Simulation summary

Q: What does RPBE give for Bi3Tb4Te (I4/mmm) (remark: +1.61 eV on another face)?
A: The difference in adsorption energy (H minus OH) calculated with the RPBE functional is 1.24 eV.

Task: estimate the RPBE result for Cr3Si-type HgZr3 (remark: +1.13 eV and +0.86 eV on other faces).
Answer: difference in adsorption energy (H minus OH) calculated with the RPBE functional 1.11 eV